Calculated properties

[DFT (PBEsol)] AlMgSe₂I (P2/m), +3.6% shear strain between [001] and [010]: energy relative to the unstrained structure = 1.247 meV atom⁻¹, tangential stress = 0.414 GPa
[DFT (PBE)] TlCr₃B₄ (Pmmm): net magnetic moment μ = 0.1 Bohr magnetons per atom
[DFT (PBEsol)] LiNCO (R3m) (remark: doubtful): hole effective mass (harmonic mean over directions) = 2.036 mₑ
[PET-OMat-S (machine-learned potential)] Ni₄Mn (I4/mmm): average volume per atom = 11 Å³ per atom